DFT results

Crystal	Space group	Functional	Result
orthorhombic TiV₂Ga₃	Cmmm	r²SCAN	mean Bader basin volume (Ti) 11.2 Å³; mean Bader basin volume (V) 12.4 Å³; mean Bader basin volume (Ga) 17.4 Å³
CePdF6	P-31c	r²SCAN	mean Bader basin volume (Ce) 16.0 Å³; mean Bader basin volume (Pd) 14.6 Å³; mean Bader basin volume (F) 15.9 Å³
orthorhombic Rb₂Ag₂HfTe₄	C222	r2SCAN+rVV10	mean Bader basin volume (Rb) 29.9 Å³; mean Bader basin volume (Ag) 24.4 Å³; mean Bader basin volume (Hf) 16.6 Å³; mean Bader basin volume (Te) 45.8 Å³
Y10Bi3Te3	P-62m	r2SCAN+rVV10	mean Bader basin volume (Y) 20.8 Å³; mean Bader basin volume (Bi) 40.8 Å³; mean Bader basin volume (Te) 38.3 Å³
monoclinic KC₆HO₄Cl₂·2H₂O	P2₁/c	r2SCAN+rVV10	mean Bader basin volume (K) 19.8 Å³; mean Bader basin volume (H) 1.8 Å³; mean Bader basin volume (C) 7.0 Å³; mean Bader basin volume (O) 16.9 Å³; mean Bader basin volume (Cl) 27.1 Å³
rhombohedral Ba₂Pd₆ZnP	R-3m	r²SCAN	mean Bader basin volume (Ba) 26.5 Å³; mean Bader basin volume (Pd) 21.3 Å³; mean Bader basin volume (Zn) 15.3 Å³; mean Bader basin volume (P) 15.2 Å³
tugtupite (Na₄BeAlSi₄O₁₂Cl)	-	r²SCAN	mean Bader basin volume (Na) 9.3 Å³; mean Bader basin volume (Be) 1.4 Å³; mean Bader basin volume (Al) 3.5 Å³; mean Bader basin volume (Si) 2.8 Å³; mean Bader basin volume (O) 18.8 Å³; mean Bader basin volume (Cl) 46.0 Å³
orthorhombic Lu₃Pt	Pnma	r²SCAN	mean Bader basin volume (Lu) 21.5 Å³; mean Bader basin volume (Pt) 36.6 Å³
monoclinic WMo₂Al₈	C2/m	r²SCAN	mean Bader basin volume (W) 32.0 Å³; mean Bader basin volume (Mo) 27.7 Å³; mean Bader basin volume (Al) 9.6 Å³
triclinic Rh₃Ga₅	P-1	r²SCAN	mean Bader basin volume (Rh) 17.6 Å³; mean Bader basin volume (Ga) 13.4 Å³
hexagonal Mg₃Ir₂CuIn₃	P-62m	r²SCAN	mean Bader basin volume (Mg) 5.8 Å³; mean Bader basin volume (Ir) 29.5 Å³; mean Bader basin volume (Cu) 17.9 Å³; mean Bader basin volume (In) 21.6 Å³
tetragonal RbKMg₂H₆	P4/mmm	r²SCAN	mean Bader basin volume (Rb) 23.5 Å³; mean Bader basin volume (K) 19.0 Å³; mean Bader basin volume (Mg) 6.2 Å³; mean Bader basin volume (H) 12.9 Å³